- B4 ZnO, Va$_{O}$, charge +1, spin 1/2, about C3v symmetry, nucleus: Zn with 4 O at 1.96 to 2.00 Å, 3.17 Å from the atom with the most spin, mean of 6 alike: PBEsol on HSE06 geometries (remark: this charge is never the stable one; the isotropic part lacks core polarization) isotropic ⁶⁷Zn hyperfine coupling a 3.31 MHz, axial ⁶⁷Zn hyperfine coupling b (A∥ = a + 2b) 0.33 MHz